First-principles data

Within r2SCAN+rVV10, Cu2Mo2Te5 in P-3m1 is found to have a calculated density of 7.40 g/cm³, an energy above the convex hull of competing phases of 147 meV/atom and a cohesive energy per atom of 3.72 eV per atom.

Within r²SCAN, Pt2MoO7 in C2 is found to have a calculated density of 9.04 g/cm³, an energy above the convex hull of competing phases of 80 meV/atom and a cohesive energy per atom of 4.78 eV per atom.

Y$_2$MgSnO$_6$ in P2$_1$/c, monoclinic (no spin) was studied in r2SCAN+U+rVV10, where its calculated density equals 5.83 g/cm³.

ScTiPt$_2$ in Pmmn, orthorhombic was studied in r²SCAN, where its calculated density equals 11.63 g/cm³, its energy above the convex hull of competing phases equals 12 meV/atom, its cohesive energy per atom equals 6.18 eV per atom and its DOS(E$_F$) equals 0.45 per eV per atom.

Within r²SCAN, Ca$_3$WInAs$_5$ in P6$_3$/m, hexagonal is found to have a calculated density of 5.17 g/cm³, an energy above the convex hull of competing phases of 175 meV/atom, a cohesive energy per atom of 3.80 eV per atom and a DOS(E$_F$) of 0.12 per eV per atom.

Within r2SCAN+rVV10, BaAgSb in P6$_3$/mmc, hexagonal is found to have a calculated density of 6.52 g/cm³, an energy above the convex hull of competing phases of -105 meV/atom and a cohesive energy per atom of 3.66 eV per atom.

NiAuSn2Bi4 in P3m1 (no spin) was studied in r2SCAN+rVV10, where its calculated density equals 10.12 g/cm³, its cohesive energy per atom equals 3.29 eV per atom and its DOS(E$_F$) equals 0.35 per eV per atom.

RaSnWO$_6$ in P2$_1$/c, monoclinic was studied in r²SCAN, where its calculated density equals 7.85 g/cm³, its energy above the convex hull of competing phases equals 53 meV/atom and its cohesive energy per atom equals 5.76 eV per atom.

Within r2SCAN+rVV10, InSbO$_3$ in P$\bar{4}$3m, cubic is found to have a calculated density of 6.54 g/cm³, an energy above the convex hull of competing phases of 78 meV/atom and a cohesive energy per atom of 4.40 eV per atom.

Ga2HfTaN5 in Pca21 was studied in r²SCAN, where its calculated density equals 8.69 g/cm³, its energy above the convex hull of competing phases equals 103 meV/atom and its cohesive energy per atom equals 5.93 eV per atom.

Ti$_3$Nb$_2$Sb in C222, orthorhombic was studied in r²SCAN, where its calculated density equals 6.98 g/cm³, its energy above the convex hull of competing phases equals 8 meV/atom, its cohesive energy per atom equals 5.20 eV per atom and its DOS(E$_F$) equals 1.10 per eV per atom.

NaMnVF$_7$ in Cc, monoclinic was studied in r2SCAN+U, where its calculated density equals 2.84 g/cm³.